At the r2SCAN+rVV10 level, Ca-doped monoclinic Hf0.5Zr0.5O2 (P21/c) with Ca on 3.12% of cation sites and charge-compensating vacancies on 1.56% of O sites (+2% biaxial strain relative to the polar phase's (111) plane, lowest-energy orientation for this phase, one Zr16Hf15CaO63 SQS cell) shows an effective coordination number (ECN) of O of 3.4 and a mean bond length at O sites of 2.130 angstrom.
According to r2SCAN+rVV10, Hf0.5Zr0.5O2 + 6.25 at.% Gd (cation basis), orthorhombic Pbca, antipolar, with 1.56% of O sites empty to balance the dopant charge (0% biaxial strain relative to the polar phase's (111) plane, lowest-energy orientation for this phase, one Hf15Zr15Gd2O63 SQS cell) has an effective coordination number (ECN) of O of 3.4 and a mean bond length at O sites of 2.144 angstrom.
At the r2SCAN+rVV10 level, the nonpolar Pbcn phase of HfO2 with 12.5% of the cations replaced by Al, 6.25% by Ce and 3.12% of the O atoms removed for charge neutrality (fully relaxed, single Hf26Al4Ce2O62 SQS) shows an effective coordination number (ECN) of O of 2.8 and a mean bond length at O sites of 2.054 angstrom.
At the r2SCAN+rVV10 level, Y-doped monoclinic Hf0.5Zr0.5O2 (P21/c) with Y on 6.25% of cation sites and charge-compensating vacancies on 1.56% of O sites (fully relaxed, single Hf15Zr15Y2O63 SQS) shows an effective coordination number (ECN) of O of 3.4 and a mean bond length at O sites of 2.137 angstrom.
At the r2SCAN+rVV10 level, gallium-doped Hf0.5Zr0.5O2 in the polar Pca2_1 phase, Ga on 6.25% of cation sites with compensating V_O on 1.56% of O sites (+2% biaxial strain relative to the polar phase's (111) plane, lowest-energy orientation for this phase, one Hf15Zr15Ga2O63 SQS cell) shows an effective coordination number (ECN) of O of 3.3 and a mean bond length at O sites of 2.128 angstrom.
At the r2SCAN+rVV10 level, tetragonal (P42/nmc) ZrO2 with Y on 12.5% of the cation sites, Ce on 6.25% of the cation sites and compensating vacancies on 3.12% of the O sites (stress-free, one quasi-random Zr26Y4Ce2O62 cell) shows an effective coordination number (ECN) of O of 3.5 and a mean bond length at O sites of 2.181 angstrom.
According to r2SCAN+rVV10, B-doped monoclinic Hf0.5Zr0.5O2 (P21/c) with B on 6.25% of cation sites and charge-compensating vacancies on 1.56% of O sites (fully relaxed, single Hf15Zr15B2O63 SQS) has an effective coordination number (ECN) of O of 3.1 and a mean bond length at O sites of 2.053 angstrom.
At the r2SCAN+rVV10 level, gadolinium-doped Hf0.5Zr0.5O2 in the polar Pca2_1 phase, Gd on 12.5% of cation sites with compensating V_O on 3.12% of O sites ((111) film, biaxial strain ε = +2%, one quasi-random cation arrangement in a Hf14Zr14Gd4O62 cell) (remark: the polar phase is strongly distorted) shows an effective coordination number (ECN) of O of 3.3 and a mean bond length at O sites of 2.156 angstrom.
At the r2SCAN+rVV10 level, polar Pca2₁ ZrO2 with cation-site fractions of 6.25% Y and 6.25% Ta (+2% biaxial strain relative to the polar phase's (001) plane, lowest-energy orientation for this phase, one Zr28Y2Ta2O64 SQS cell) shows an effective coordination number (ECN) of O of 3.3 and a mean bond length at O sites of 2.148 angstrom.
At the r2SCAN+rVV10 level, monoclinic (P21/c) Hf0.5Zr0.5O2 with Si on 6.25% of the cation sites (clamped to the polar phase's (111) plane at -1% biaxial strain, in its own lowest orientation, one quasi-random Hf15Zr15Si2O64 cell) (remark: the monoclinic phase is strongly distorted) shows an effective coordination number (ECN) of O of 3.0 and a mean bond length at O sites of 2.073 angstrom.
At the r2SCAN+rVV10 level, the polar Pca2₁ phase of Hf0.5Zr0.5O2 with 12.5 cat.% Ti ((001) film, biaxial strain ε = +2%, one quasi-random cation arrangement in a Hf14Zr14Ti4O64 cell) shows an effective coordination number (ECN) of O of 3.2 and a mean bond length at O sites of 2.113 angstrom.
At the r2SCAN+rVV10 level, yttrium and tantalum co-doped HfO2, antipolar orthorhombic phase (Pbca), at 6.25% and 6.25% of cation sites, respectively (fully relaxed, single Hf28Y2Ta2O64 SQS) shows an effective coordination number (ECN) of O of 3.4 and a mean bond length at O sites of 2.130 angstrom.
According to r2SCAN+rVV10, t-phase ZrO2 (space group P42/nmc) with 3.12 cation% Sc and 3.12 cation% Nb (fully relaxed, single Zr30ScNbO64 SQS) has an effective coordination number (ECN) of O of 3.3 and a mean bond length at O sites of 2.146 angstrom.
At the r2SCAN+rVV10 level, polar orthorhombic (Pca21) Hf0.5Zr0.5O2 with Sc on 6.25% of the cation sites and compensating vacancies on 1.56% of the O sites (clamped to the polar phase's (001) plane at -3% biaxial strain, in its own lowest orientation, one quasi-random Hf15Zr15Sc2O63 cell) shows an effective coordination number (ECN) of O of 3.4 and a mean bond length at O sites of 2.124 angstrom.
At the r2SCAN+rVV10 level, Hf0.5Zr0.5O2 + 6.25 at.% Al (cation basis), orthorhombic Pbca, antipolar, with 1.56% of O sites empty to balance the dopant charge (+2% biaxial strain relative to the polar phase's (001) plane, lowest-energy orientation for this phase, one Hf15Zr15Al2O63 SQS cell) shows an effective coordination number (ECN) of O of 3.3 and a mean bond length at O sites of 2.130 angstrom.
At the r2SCAN+rVV10 level, Al-doped monoclinic Hf0.5Zr0.5O2 (P21/c) with Al on 12.5% of cation sites and charge-compensating vacancies on 3.12% of O sites (-2% biaxial strain relative to the polar phase's (111) plane, lowest-energy orientation for this phase, one Hf14Zr14Al4O62 SQS cell) (remark: the monoclinic phase is strongly distorted) shows an effective coordination number (ECN) of O of 3.0 and a mean bond length at O sites of 2.068 angstrom.